DFT results

Q: What does SevenNet-l3i5 (machine-learned potential) give for C15 YNi$_{2}$ (remark: without LO-TO splitting)?
A: The highest zone-center phonon frequency is 251 cm-1.

Task: estimate the DFT-PBEsol result for Ag$_{4}$CuAuTa$_{2}$Te$_{8}$ (I$\bar{4}$m2).
Answer: formation energy -0.18 eV/atom

Q: What does DFT-PBEsol give for Fe2CoPd (I4/mmm)?
A: The net magnetic moment is 1.80 μB/atom.

Task: estimate the DFT-PBEsol result for AgZnGaS3 (Cm) (+2% biaxial strain in the (001) plane).
Answer: energy relative to the unstrained cell 4.342 meV/atom and mean in-plane stress, positive in tension 1.840 GPa